Computed values

| compound | case | method | remark | result |
|---|---|---|---|---|
| a-La2Si2O7 | reaction Si-O + CH3OH → Si-OCH3 + H-O of one molecule with one Si-O bond, at one 1.64 Å bond picked as typical, with the attacked Si bonded to 4 O, and the leaving O to 1 Si and 2 La at angles of 86° and 165° to the bond, in the product | r²SCAN+rVV10 | a learned potential made the glass; other bonds change too; the molecule splits at another bond first | leaving-group distance d(Si–O_lg) at the attacked Si 3.42 angstrom; Si–O_mol distance at the attacked Si 1.67 angstrom; distance of the transferred hydrogen atom from the molecule's oxygen atom 2.72 angstrom; O(leaving)–H(transferred) distance 0.97 angstrom |
| a-TiSi2O6 | reaction Si-O + NH3 → Si-NH2 + H-O of one molecule with one Si-O bond, at one 1.6 Å bond picked as typical, with the attacked Si bonded to 4 O, and the leaving O to 1 Si and 2 Ti at angles of 100° and 151° to the bond, with the molecule beside it, before it reacts | r²SCAN+rVV10 | a learned potential made the glass; other bonds change too | leaving-group distance d(Si–O_lg) at the attacked Si 1.61 angstrom; Si–N_mol distance at the attacked Si 3.11 angstrom; distance of the transferred hydrogen atom from the molecule's nitrogen atom 1.02 angstrom; O(leaving)–H(transferred) distance 2.57 angstrom |